Q: What does PBEsol on HSE06 geometries give for N_i-N_i in 4H-CSi (No. 186) (4H polytype, charge +1, spin 1/2, about C1 symmetry, nucleus: Si with 2 N at 1.67 to 1.73 Å and 3 C at 1.79 to 2.24 Å, 1.67 Å from the atom with the most spin) (remark: this charge is never the stable one; the isotropic part lacks core polarization)?
A: The isotropic hyperfine interaction with the ²⁹Si nucleus is 13.9 MHz and the b(²⁹Si) (A∥ = a + 2b) is -0.67 MHz.

Task: estimate the DFT-HSE06 result for H_i-Sn_Si in diamond cubic Si (No. 227) (charge 0, spin 1/2, about C3v symmetry, nucleus: Si with 3 Si at 2.34 to 2.35 Å and 1 Sn at 2.55 Å, 2.55 Å from the atom with the most spin, mean of 3 alike) (remark: this charge is never the stable one; sensitive to the k-mesh; the isotropic part lacks core polarization).
Answer: isotropic hyperfine interaction with the ²⁹Si nucleus -4.38 MHz and b(²⁹Si) (A∥ = a + 2b) -3.88 MHz

Q: What does PBEsol on HSE06 geometries give for H_i-C_N in sinoite (N2OSi2) (charge -1, spin 1/2, about C1 symmetry, nucleus: Si with 1 O at 1.64 Å, 3 N at 1.74 to 1.84 Å and 1 H at 1.80 Å, 1.8 Å from the atom with the most spin) (remark: this charge is never the stable one; the isotropic part lacks core polarization)?
A: The isotropic hyperfine interaction with the ²⁹Si nucleus is -84.6 MHz and the b(²⁹Si) (A∥ = a + 2b) is -13.0 MHz.

Task: estimate the r2SCAN on HSE06 geometries result for H_i-Al_Si in β-N4Si3 (charge -1, spin 1/2, about Cs symmetry, nucleus: Si with 4 N at 1.70 to 1.75 Å, 3.0 Å from the atom with the most spin, mean of 2 alike) (remark: this charge is never the stable one; the isotropic part lacks core polarization).
Answer: isotropic hyperfine interaction with the ²⁹Si nucleus 1.64 MHz and b(²⁹Si) (A∥ = a + 2b) -0.68 MHz

Q: What does r2SCAN on HSE06 geometries give for Sn_Si-B_Si in α-quartz O2Si (charge 0, spin 1/2, about C1 symmetry, nucleus: Si with 4 O at 1.61 to 1.63 Å, 3.86 Å from the atom with the most spin) (remark: the isotropic part lacks core polarization)?
A: The isotropic hyperfine interaction with the ²⁹Si nucleus is 1.29 MHz and the b(²⁹Si) (A∥ = a + 2b) is -0.16 MHz.

Q: What does DFT-HSE06 give for V_Si-V_Ge in zinc blende GeSi (an ordered alloy, charge -3, spin 1/2, about C1 symmetry, nucleus: Si with 3 Ge at 2.48 to 2.60 Å and 1 Si at 2.80 Å, 4.29 Å from the atom with the most spin) (remark: sensitive to the k-mesh; rough, as it's sensitive to the k-mesh; the isotropic part lacks core polarization)?
A: The isotropic hyperfine interaction with the ²⁹Si nucleus is 58.9 MHz and the b(²⁹Si) (A∥ = a + 2b) is -2.11 MHz.